DFT results

Compound; Space group; System; Theory; Remark; Result
Zr5Pt3; P63/mcm; (10-11) surface, ending in ZrPt over Zr; r²SCAN; -; work function 3.74 eV
ScF3; Pm-3m; F vacancy; DD-RSH-CAM; -; "transition level above valence band (+1/0) 10.43 eV; transition level below conduction band (+1/0) 3.67 eV; transition level above valence band (0/-1) 11.81 eV; transition level below conduction band (0/-1) 2.28 eV"
AsP3; Cm, no. 8; -; r2SCAN+rVV10; -; "exfoliation energy 15.6 meV/Å²; exfoliation energy 76 meV/atom; layer step in vacuum level 0.27 eV; layer thickness between outermost nuclei 1.33 Å"
neptunium tetrabromide; C2/m, no. 12; -; r2SCAN+rVV10; -; "theoretical layer band gap 1.07 eV; theoretical layer band gap with spin-orbit coupling 1.00 eV"
CaAlO(BO3); Ccc2, no. 37; (1 3 0)-oriented surface, O termination above O (out of 3 O), CaAl, AlO, O2B, 2 O (out of 3 O), O and CaB, from the bulk band edges; HSE; -; ionization energy 8.84 eV
strontium pyroantimonate weberite; -; (1 1 0)-oriented surface, a half-occupied layer of O termination above O and 2 O, from the bulk band edges; r²SCAN; -; ionization energy 6.65 eV
Bi2O2Te; I4/mmm; Bi and Te on each other's sites, charge: 0; r²SCAN; -; energy to exchange two nearby atoms 2.97 eV
Ca2CoWO6; P21/c; (10-1) surface, ending in O over O, from the bulk band edges; r2SCAN+U; -; electron affinity 3.51 eV
ordered Mg0.5Cd0.5Te; R3m, no. 160; N-for-Te substitution, Wyckoff site 3a, (x, y, z) = (0, 0, 0.37), atomic chemical potentials minimizing the defect formation energy; r2SCAN+rVV10 with HSE06 band edges; -; "formation energy with Fermi level at valence band top (charge +1) 3.03 eV; formation energy with Fermi level at valence band top (charge 0) 2.88 eV; formation energy with Fermi level at valence band top (charge -1) 2.99 eV"
BaGeTeO6; P-6c2, no. 188; Sb-for-Te substitution; r2SCAN with HSE06 band edges; further charges may be stable; emission width at 300 K (electron capture at charge 0) 0.80 eV
Ba3Bi0.5Sb0.5N; P63/mmc, no. 194; random mixed crystal; r2SCAN+rVV10; -; energy of formation -1.11 eV/atom
Ba6SrZr(BO3)6; R-3, no. 148; Al-for-Zr substitution; DD-RSH-CAM; further charges may be stable; "transition level above valence band (0/-1) 2.22 eV; transition level below conduction band (0/-1) 5.74 eV"